Computed values

Compound  Space group  Case  Method  Remark  Result
α-Al2O3  R-3c  interstitial H next to interstitial O, in its lowest form at each charge  DD-r2SCAN  not checked against measurements  lowest principal value of the elastic dipole (positive if it expands the crystal) (charge +1, Fermi level at the valence band top) 11.3 eV; middle principal value of the elastic dipole (positive if it expands the crystal) (charge +1, Fermi level at the valence band top) 18.0 eV; highest principal value of the elastic dipole (positive if it expands the crystal) (charge +1, Fermi level at the valence band top) 26.1 eV
ferroelectric orthorhombic hafnium dioxide  -  Va_O–Mg_Hf complex, ground-state structure at each charge state q  HSE06  not checked against measurements  lowest principal value of the elastic dipole (positive if it expands the crystal) (charge 0) -5.6 eV; middle principal value of the elastic dipole (positive if it expands the crystal) (charge 0) 2.2 eV; highest principal value of the elastic dipole (positive if it expands the crystal) (charge 0) 4.8 eV